| Compound | System | Functional | Remark | Result |
|---|---|---|---|---|
| amorphous InGaZnO4 of low density (5.53 g/cm³) | Ga atom (bonded to 4 O; 2.81 Å from the defect) at interstitial H (charge +1; as a hydroxyl; nearest metals Ga at 2.4 Å, In at 2.7 Å, Ga at 2.8 Å, Zn at 2.9 Å and Ga at 2.9 Å) | HSE06 on r2SCAN geometries | such values missed their lab check; a learned potential made the glass | ⁷¹Ga C_Q -12.4 MHz |
| amorphous In-Ga-Zn-O (In:Ga:Zn = 1:1:2) | Ga atom (bonded to 4 O; 2.43 Å from the defect) at an O vacancy holding two H (charge +2; as one H on metal and a hydroxyl; the missing O was bonded to 1 In, 1 Ga and 2 Zn; nearest metals In at 2.0 Å, Zn at 2.2 Å, Zn at 2.4 Å, Ga at 2.6 Å and Zn at 3.5 Å) | HSE06 on r2SCAN geometries | such values missed their lab check; a learned potential made the glass; includes a lasting rearrangement of the glass | ⁷¹Ga C_Q -20.3 MHz |
| amorphous In-Ga-Zn-O (In:Ga:Zn = 1:3:2) | Ga atom (bonded to 4 O at 1.81 to 1.88 Å), non-defective cell, melt-quench realization 1 | r2SCAN with semicore states | such values missed their lab check; a learned potential made the glass | ⁷¹Ga C_Q 12.7 MHz |
| amorphous In-Ga-Zn-O (In:Ga:Zn = 2:1:1) | Ga atom (bonded to 4 O at 1.80 to 1.95 Å), non-defective cell, melt-quench realization 7 | LAK on r2SCAN geometries | such values missed their lab check; a learned potential made the glass | ⁷¹Ga C_Q -24.2 MHz |
| amorphous In-Ga oxide (In:Ga = 1:5) | Ga atom (bonded to 5 O and 1 H; to 5 O without the defect; 2.03 Å from the defect) at interstitial H (charge -1; as H on metal; nearest metals Ga at 1.6 Å, Ga at 2.0 Å, Ga at 2.4 Å, In at 3.1 Å and Ga at 3.2 Å) | r2SCAN | such values missed their lab check; a learned potential made the glass; usually not the lowest form at this charge; the sign means little, as η is near 1 | ⁷¹Ga C_Q 12.5 MHz; asymmetry η$_{Q}$ of the quadrupole coupling tensor 0.93 |
| amorphous In-Ga-Zn-O (In:Ga:Zn = 1:2:1) | Ga atom (bonded to 5 O; 2.38 Å from the defect) at interstitial H (charge +1; as a hydroxyl; nearest metals Ga at 2.4 Å, Ga at 2.4 Å, Zn at 2.4 Å, Ga at 2.7 Å and Zn at 2.9 Å) | HSE06 on r2SCAN geometries | such values missed their lab check; a learned potential made the glass; the sign means little, as η is near 1 | ⁷¹Ga C_Q -13.4 MHz |
| glassy Ga$_{2}$O$_{3}$ | Ga atom (bonded to 4 O; 3.96 Å from the defect) at an O vacancy (charge +2; the missing O was bonded to 3 Ga; nearest metals Ga at 1.9 Å, Ga at 2.0 Å, Ga at 2.1 Å, Ga at 2.7 Å and Ga at 2.9 Å) | LAK on r2SCAN geometries | such values missed their lab check; a learned potential made the glass | ⁷¹Ga C_Q -20.1 MHz |
| amorphous In-Ga-Zn oxide (In:Ga:Zn = 2:3:1) | Ga atom (bonded to 5 O and 1 H; to 5 O without the defect; 2.10 Å from the defect) at an O vacancy holding one H (charge -1; as H on metal; the missing O was bonded to 1 In, 2 Ga and 1 Zn; nearest metals Zn at 1.5 Å, Ga at 1.8 Å, Ga at 2.1 Å, Zn at 2.6 Å and In at 3.6 Å) | r2SCAN | such values missed their lab check; a learned potential made the glass; metals trap two of the electrons, and in HSE06 such forms are almost never as stable as charge +1 | ⁷¹Ga C_Q 21.0 MHz; asymmetry η$_{Q}$ of the quadrupole coupling tensor 0.39 |
| amorphous oxide of Ga and Zn in the atomic ratio 5:1 | Ga atom (bonded to 4 O at 1.78 to 1.90 Å), non-defective cell, melt-quench realization 1 | r2SCAN with semicore states | such values missed their lab check; a learned potential made the glass; the sign means little, as η is near 1 | ⁷¹Ga C_Q -17.6 MHz |